Relaxed structures from a DFT study of RuCl4 adsorbed on Al-terminated RuAl(100) precovered with 16.7 H per nm²

They can include metastable forms and reference structures, such as a clean host or a free molecule. Learned potentials proposed many of the starting structures, and made any amorphous part.

A slab (Al48Cl4H18Ru37), relaxed in rev-vdW-DF2 with the first 48 atoms held:
107
Lattice="10.7907 0 0 -4.1503 9.9606 0 0 0 25" pbc="T T F"
Al 0 0 6
Al 4.15 0.83 6
Al 8.3 1.66 6
Al 1.66 2.49 6
Al 5.81 3.32 6
Al -0.83 4.15 6
Al 3.32 4.98 6
Al 7.471 5.81 6
Al 0.83 6.64 6
Al 4.98 7.471 6
Al -1.66 8.3 6
Al 2.49 9.131 6
Ru 2.075 0.415 7.496
Ru 6.225 1.245 7.496
Ru -0.415 2.075 7.496
Ru 3.735 2.905 7.496
Ru 7.886 3.735 7.496
Ru 1.245 4.565 7.496
Ru 5.395 5.395 7.496
Ru -1.245 6.225 7.496
Ru 2.905 7.056 7.496
Ru 7.055 7.886 7.496
Ru 0.415 8.716 7.496
Ru 4.565 9.546 7.496
Al 0 0 8.993
Al 4.15 0.83 8.993
Al 8.3 1.66 8.993
Al 1.66 2.49 8.993
Al 5.81 3.32 8.993
Al -0.83 4.15 8.993
Al 3.32 4.98 8.993
Al 7.471 5.81 8.993
Al 0.83 6.64 8.993
Al 4.98 7.471 8.993
Al -1.66 8.3 8.993
Al 2.49 9.131 8.993
Ru 2.075 0.415 10.489
Ru 6.225 1.245 10.489
Ru -0.415 2.075 10.489
Ru 3.735 2.905 10.489
Ru 7.886 3.735 10.489
Ru 1.245 4.565 10.489
Ru 5.395 5.395 10.489
Ru -1.245 6.225 10.489
Ru 2.905 7.056 10.489
Ru 7.055 7.886 10.489
Ru 0.415 8.716 10.489
Ru 4.565 9.546 10.489
Al 4.981 7.474 11.919
Al 0.002 0.004 11.962
Al 4.152 0.831 11.973
Al 8.296 1.667 11.97
Al 1.661 2.492 11.972
Al 5.809 3.306 11.971
Al -0.827 4.153 11.98
Al 3.314 4.973 11.969
Al 7.477 5.81 11.969
Al 0.817 6.635 11.973
Al -1.648 8.3 11.965
Al 2.487 9.137 11.972
Ru 2.077 0.411 13.506
Ru 6.221 1.239 13.521
Ru -0.417 2.072 13.528
Ru 3.733 2.905 13.535
Ru 7.883 3.736 13.494
Ru 1.247 4.56 13.518
Ru 5.396 5.384 13.485
Ru -1.248 6.233 13.518
Ru 2.891 7.055 13.487
Ru 7.074 7.892 13.519
Ru 0.418 8.713 13.537
Ru 4.569 9.566 13.504
Al 4.972 7.466 14.64
Al 0.035 0.014 14.883
Al 4.121 0.825 14.878
Al 1.659 2.46 14.879
Al 5.825 3.327 14.95
Al -0.841 4.162 14.945
Al 3.319 4.987 14.946
Al 7.475 5.78 14.941
Al -1.657 8.326 14.899
Al 8.282 1.679 14.955
Al 0.836 6.622 14.955
Al 2.498 9.132 14.951
H 6.241 1.247 15.182
H -0.467 2.098 15.192
H 3.756 2.944 15.199
H 7.884 3.735 15.16
H 1.242 4.576 15.178
H 5.389 5.422 15.157
H -1.244 6.204 15.176
H 2.928 7.061 15.16
H 7.012 7.83 15.187
H 0.462 8.684 15.201
H 4.546 9.547 15.167
H 8.241 1.695 16.541
H 5.844 3.382 16.533
H -0.906 4.208 16.53
H 3.398 5.097 16.531
H 7.357 5.78 16.524
H 0.913 6.588 16.539
H 2.62 9.053 16.536
Ru 2.027 0.35 16.712
Cl 4.314 0.864 17.099
Cl 1.559 2.653 17.099
Cl -1.604 8.038 17.123
Cl 6.37 9.778 17.106

A slab (Al48Cl4H18Ru37, net moment 0.6 μB), relaxed in rev-vdW-DF2 with the first 48 atoms held:
107
Lattice="10.7907 0 0 -4.1503 9.9606 0 0 0 25" pbc="T T F"
Al 0 0 6
Al 4.15 0.83 6
Al 8.3 1.66 6
Al 1.66 2.49 6
Al 5.81 3.32 6
Al -0.83 4.15 6
Al 3.32 4.98 6
Al 7.471 5.81 6
Al 0.83 6.64 6
Al 4.98 7.471 6
Al -1.66 8.3 6
Al 2.49 9.131 6
Ru 2.075 0.415 7.496
Ru 6.225 1.245 7.496
Ru -0.415 2.075 7.496
Ru 3.735 2.905 7.496
Ru 7.886 3.735 7.496
Ru 1.245 4.565 7.496
Ru 5.395 5.395 7.496
Ru -1.245 6.225 7.496
Ru 2.905 7.056 7.496
Ru 7.055 7.886 7.496
Ru 0.415 8.716 7.496
Ru 4.565 9.546 7.496
Al 0 0 8.993
Al 4.15 0.83 8.993
Al 8.3 1.66 8.993
Al 1.66 2.49 8.993
Al 5.81 3.32 8.993
Al -0.83 4.15 8.993
Al 3.32 4.98 8.993
Al 7.471 5.81 8.993
Al 0.83 6.64 8.993
Al 4.98 7.471 8.993
Al -1.66 8.3 8.993
Al 2.49 9.131 8.993
Ru 2.075 0.415 10.489
Ru 6.225 1.245 10.489
Ru -0.415 2.075 10.489
Ru 3.735 2.905 10.489
Ru 7.886 3.735 10.489
Ru 1.245 4.565 10.489
Ru 5.395 5.395 10.489
Ru -1.245 6.225 10.489
Ru 2.905 7.056 10.489
Ru 7.055 7.886 10.489
Ru 0.415 8.716 10.489
Ru 4.565 9.546 10.489
Al 8.302 1.659 11.93
Al 1.661 2.476 11.946
Al 5.819 3.315 11.946
Al 4.993 7.475 11.946
Al 4.143 0.807 11.972
Al -0.847 4.15 11.97
Al 3.319 4.981 11.95
Al 7.489 5.826 11.972
Al 0.818 6.649 11.954
Al -1.662 8.302 11.995
Al 2.484 9.147 11.97
Al -4.145 9.957 11.985
Ru 6.208 1.258 13.539
Ru -0.388 2.08 13.536
Ru 3.74 2.881 13.467
Ru 7.867 3.746 13.539
Ru 1.221 4.557 13.47
Ru 5.419 5.401 13.467
Ru -1.233 6.224 13.542
Ru 2.904 7.081 13.47
Ru 0.421 8.705 13.542
Ru 4.571 9.519 13.536
Ru 2.07 0.422 13.552
Ru 7.047 7.888 13.552
Al 8.312 1.652 14.646
Al 3.316 4.983 14.772
Al 1.705 2.539 14.881
Al 5.743 3.365 14.872
Al 0.877 6.609 14.87
Al 4.952 7.411 14.881
Al 4.145 0.8 14.959
Al -0.848 4.154 14.951
Al 7.496 5.827 14.959
Al -1.66 8.3 14.969
Al 2.479 9.146 14.951
Al -4.141 9.954 14.972
H 3.749 2.835 15.119
H 1.176 4.548 15.122
H 5.465 5.41 15.119
H 2.895 7.126 15.121
H 2.064 0.459 15.224
H 6.222 1.321 15.219
H -0.349 2.096 15.211
H 7.814 3.71 15.219
H -1.183 6.231 15.212
H 7.01 7.878 15.224
H 0.434 8.655 15.212
H 4.572 9.476 15.212
H 4.162 0.81 16.545
H -0.89 4.084 16.54
H 7.493 5.807 16.545
H 2.528 9.211 16.54
H 10.725 0.044 16.568
H -1.631 8.281 16.561
Cl 1.982 2.968 17.119
Cl 5.337 3.636 17.114
Ru 3.32 4.981 17.1
Cl 1.31 6.32 17.109
Cl 4.663 6.99 17.119

A slab (Al48Cl4H18Ru37), relaxed in rev-vdW-DF2 with the first 48 atoms held:
107
Lattice="10.7907 0 0 -4.1503 9.9606 0 0 0 25" pbc="T T F"
Al 0 0 6
Al 4.15 0.83 6
Al 8.3 1.66 6
Al 1.66 2.49 6
Al 5.81 3.32 6
Al -0.83 4.15 6
Al 3.32 4.98 6
Al 7.471 5.81 6
Al 0.83 6.64 6
Al 4.98 7.471 6
Al -1.66 8.3 6
Al 2.49 9.131 6
Ru 2.075 0.415 7.496
Ru 6.225 1.245 7.496
Ru -0.415 2.075 7.496
Ru 3.735 2.905 7.496
Ru 7.886 3.735 7.496
Ru 1.245 4.565 7.496
Ru 5.395 5.395 7.496
Ru -1.245 6.225 7.496
Ru 2.905 7.056 7.496
Ru 7.055 7.886 7.496
Ru 0.415 8.716 7.496
Ru 4.565 9.546 7.496
Al 0 0 8.993
Al 4.15 0.83 8.993
Al 8.3 1.66 8.993
Al 1.66 2.49 8.993
Al 5.81 3.32 8.993
Al -0.83 4.15 8.993
Al 3.32 4.98 8.993
Al 7.471 5.81 8.993
Al 0.83 6.64 8.993
Al 4.98 7.471 8.993
Al -1.66 8.3 8.993
Al 2.49 9.131 8.993
Ru 2.075 0.415 10.489
Ru 6.225 1.245 10.489
Ru -0.415 2.075 10.489
Ru 3.735 2.905 10.489
Ru 7.886 3.735 10.489
Ru 1.245 4.565 10.489
Ru 5.395 5.395 10.489
Ru -1.245 6.225 10.489
Ru 2.905 7.056 10.489
Ru 7.055 7.886 10.489
Ru 0.415 8.716 10.489
Ru 4.565 9.546 10.489
Al 2.491 9.135 11.921
Al 0.007 0.002 11.965
Al 4.148 0.833 11.963
Al 8.305 1.661 11.971
Al 1.659 2.491 11.972
Al 5.809 3.329 11.967
Al -0.827 4.152 11.98
Al 3.319 4.968 11.969
Al 7.474 5.812 11.978
Al 0.824 6.632 11.97
Al 4.986 7.474 11.97
Al -1.672 8.295 11.965
Ru 2.078 0.412 13.507
Ru 6.216 1.26 13.501
Ru -0.412 2.071 13.538
Ru 3.739 2.9 13.526
Ru 7.888 3.73 13.495
Ru 1.249 4.559 13.515
Ru 5.393 5.401 13.493
Ru -1.243 6.233 13.518
Ru 2.904 7.047 13.482
Ru 7.053 7.889 13.535
Ru 0.395 8.711 13.518
Ru 4.582 9.553 13.514
Al 2.493 9.13 14.642
Al 0.038 0.006 14.884
Al 4.115 0.829 14.884
Al 1.674 2.465 14.879
Al 5.823 3.347 14.948
Al -0.84 4.162 14.948
Al 3.329 4.992 14.945
Al 7.466 5.788 14.941
Al 0.837 6.61 14.946
Al 4.974 7.449 14.946
Al -1.673 8.322 14.9
Al 8.29 1.679 14.95
H 6.246 1.265 15.164
H -0.444 2.103 15.203
H 3.78 2.943 15.189
H 7.89 3.73 15.161
H 1.246 4.573 15.176
H 5.393 5.402 15.157
H -1.241 6.201 15.176
H 2.895 7.082 15.155
H 7.024 7.841 15.199
H 0.474 8.674 15.187
H 4.513 9.537 15.184
H 8.194 1.622 16.537
H 5.844 3.374 16.532
H -0.87 4.185 16.536
H 3.365 5.067 16.526
H 7.416 5.739 16.524
H 0.947 6.646 16.53
H 4.866 7.474 16.532
Ru 2.163 0.37 16.717
Cl 4.491 0.75 17.108
Cl 1.726 2.679 17.099
Cl -1.611 8.029 17.124
Cl 6.492 9.942 17.104

A slab (Al48Cl4H18Ru37, net moment 0.8 μB), relaxed in rev-vdW-DF2 with the first 48 atoms held:
107
Lattice="10.7907 0 0 -4.1503 9.9606 0 0 0 25" pbc="T T F"
Al 0 0 6
Al 4.15 0.83 6
Al 8.3 1.66 6
Al 1.66 2.49 6
Al 5.81 3.32 6
Al -0.83 4.15 6
Al 3.32 4.98 6
Al 7.471 5.81 6
Al 0.83 6.64 6
Al 4.98 7.471 6
Al -1.66 8.3 6
Al 2.49 9.131 6
Ru 2.075 0.415 7.496
Ru 6.225 1.245 7.496
Ru -0.415 2.075 7.496
Ru 3.735 2.905 7.496
Ru 7.886 3.735 7.496
Ru 1.245 4.565 7.496
Ru 5.395 5.395 7.496
Ru -1.245 6.225 7.496
Ru 2.905 7.056 7.496
Ru 7.055 7.886 7.496
Ru 0.415 8.716 7.496
Ru 4.565 9.546 7.496
Al 0 0 8.993
Al 4.15 0.83 8.993
Al 8.3 1.66 8.993
Al 1.66 2.49 8.993
Al 5.81 3.32 8.993
Al -0.83 4.15 8.993
Al 3.32 4.98 8.993
Al 7.471 5.81 8.993
Al 0.83 6.64 8.993
Al 4.98 7.471 8.993
Al -1.66 8.3 8.993
Al 2.49 9.131 8.993
Ru 2.075 0.415 10.489
Ru 6.225 1.245 10.489
Ru -0.415 2.075 10.489
Ru 3.735 2.905 10.489
Ru 7.886 3.735 10.489
Ru 1.245 4.565 10.489
Ru 5.395 5.395 10.489
Ru -1.245 6.225 10.489
Ru 2.905 7.056 10.489
Ru 7.055 7.886 10.489
Ru 0.415 8.716 10.489
Ru 4.565 9.546 10.489
Al -1.643 8.303 11.949
Al 10.773 0.027 11.952
Al 4.162 0.846 11.958
Al 8.296 1.663 11.999
Al 1.656 2.513 11.98
Al 5.811 3.321 11.998
Al -0.829 4.124 11.983
Al 3.323 4.98 11.998
Al 7.464 5.774 11.956
Al 0.845 6.633 11.957
Al 4.936 7.46 11.977
Al 2.508 9.137 11.985
Ru 7.03 7.878 13.388
Ru 2.069 0.442 13.462
Ru 6.218 1.243 13.549
Ru -0.412 2.052 13.543
Ru 3.737 2.901 13.548
Ru 1.24 4.58 13.537
Ru -1.243 6.197 13.464
Ru 2.895 7.055 13.546
Ru 0.43 8.72 13.473
Ru 4.579 9.545 13.543
Ru 7.88 3.748 13.554
Ru 5.401 5.399 13.555
Al -1.722 8.288 14.757
Al 4.115 0.779 14.883
Al 7.485 5.932 14.882
Al 0.778 6.677 14.883
Al -4.089 9.852 14.881
Al 8.302 1.668 14.983
Al 1.646 2.517 14.962
Al 5.816 3.32 14.987
Al -0.832 4.116 14.962
Al 3.32 4.987 14.987
Al 5.026 7.481 14.964
Al 2.516 9.127 14.966
H 2.057 0.509 15.111
H -1.22 6.127 15.113
H 0.46 8.728 15.122
H 6.183 1.228 15.219
H -0.392 1.983 15.209
H 3.739 2.866 15.217
H 7.872 3.809 15.221
H 1.224 4.626 15.207
H 5.393 5.362 15.22
H 2.87 7.051 15.214
H 4.568 9.584 15.208
H 1.654 2.51 16.548
H -0.818 4.127 16.548
H 8.329 1.639 16.573
H 5.8 3.312 16.581
H 3.272 4.997 16.577
H 4.945 7.468 16.551
H 2.492 9.135 16.552
Cl 3.798 0.337 17.113
Cl 7.762 6.289 17.128
Cl 0.316 6.964 17.114
Ru -1.705 8.293 17.088
Cl -3.697 9.631 17.127

A slab (Al48H18Ru36), relaxed in rev-vdW-DF2 with the first 48 atoms held:
102
Lattice="10.7907 0 0 -4.1503 9.9606 0 0 0 25" pbc="T T F"
Al 0 0 6
Al 4.15 0.83 6
Al 8.3 1.66 6
Al 1.66 2.49 6
Al 5.81 3.32 6
Al -0.83 4.15 6
Al 3.32 4.98 6
Al 7.471 5.81 6
Al 0.83 6.64 6
Al 4.98 7.471 6
Al -1.66 8.3 6
Al 2.49 9.131 6
Ru 2.075 0.415 7.496
Ru 6.225 1.245 7.496
Ru -0.415 2.075 7.496
Ru 3.735 2.905 7.496
Ru 7.886 3.735 7.496
Ru 1.245 4.565 7.496
Ru 5.395 5.395 7.496
Ru -1.245 6.225 7.496
Ru 2.905 7.056 7.496
Ru 7.055 7.886 7.496
Ru 0.415 8.716 7.496
Ru 4.565 9.546 7.496
Al 0 0 8.993
Al 4.15 0.83 8.993
Al 8.3 1.66 8.993
Al 1.66 2.49 8.993
Al 5.81 3.32 8.993
Al -0.83 4.15 8.993
Al 3.32 4.98 8.993
Al 7.471 5.81 8.993
Al 0.83 6.64 8.993
Al 4.98 7.471 8.993
Al -1.66 8.3 8.993
Al 2.49 9.131 8.993
Ru 2.075 0.415 10.489
Ru 6.225 1.245 10.489
Ru -0.415 2.075 10.489
Ru 3.735 2.905 10.489
Ru 7.886 3.735 10.489
Ru 1.245 4.565 10.489
Ru 5.395 5.395 10.489
Ru -1.245 6.225 10.489
Ru 2.905 7.056 10.489
Ru 7.055 7.886 10.489
Ru 0.415 8.716 10.489
Ru 4.565 9.546 10.489
Al 4.142 0.819 11.936
Al 8.292 1.666 11.892
Al 1.658 2.475 11.889
Al 5.822 3.312 11.89
Al -0.835 4.156 11.936
Al 3.318 4.982 11.886
Al 7.477 5.822 11.936
Al 0.812 6.652 11.9
Al 4.994 7.478 11.889
Al 2.483 9.133 11.936
Al -4.142 9.955 11.95
Al -1.649 8.293 11.954
Ru 2.083 0.389 13.544
Ru 6.208 1.221 13.545
Ru -0.42 2.078 13.514
Ru 3.736 2.888 13.524
Ru 7.901 3.76 13.545
Ru 1.227 4.559 13.541
Ru 5.412 5.401 13.524
Ru 2.905 7.075 13.541
Ru 7.083 7.888 13.544
Ru 4.561 9.549 13.514
Ru -1.273 6.21 13.551
Ru 0.418 8.747 13.551
Al 8.305 1.657 14.634
Al 1.648 2.452 14.642
Al 5.826 3.31 14.63
Al 3.32 4.98 14.606
Al 0.791 6.666 14.637
Al 5.011 7.497 14.642
Al -4.142 9.956 14.936
Al 4.136 0.818 14.984
Al -0.836 4.15 14.97
Al 7.477 5.828 14.984
Al -1.653 8.296 14.973
Al 2.488 9.136 14.969
H 2.075 0.398 15.225
H 6.249 1.27 15.241
H -0.439 2.07 15.201
H 3.72 2.963 15.23
H 7.871 3.704 15.241
H 1.301 4.556 15.246
H 5.336 5.387 15.23
H -1.257 6.215 15.232
H 2.936 7.007 15.246
H 7.071 7.892 15.225
H 0.421 8.731 15.232
H 4.562 9.569 15.201
H 10.728 0.042 16.54
H 4.135 0.943 16.581
H -0.778 4.1 16.573
H 7.36 5.781 16.581
H -1.602 8.262 16.57
H 2.556 9.102 16.573
